CoZn2Si in P21 was studied in r2SCAN, where its average volume per atom equals 12 Å3/atom.

Li2BaSn in Pmmn was studied in r2SCAN, where its average volume per atom equals 28 Å3/atom.